cubic Zr3SnO8 (space group P-43m); HSE06; computed minimum direct band gap 5.83 eV; computed electronic band gap Eg with SOC included 5.77 eV
CuSn2Sb3 (space group Cc), (001) surface; RPBE; surface energy per unit area 0.36 J m⁻²
tetragonal BaLa2ZnS5 (102) surface (space group I4/mcm); r2SCAN; ionization potential 5.12 eV
monoclinic AgBiO2 (space group P21/m); optB86b-vdW; V/N 17.9 A^3/atom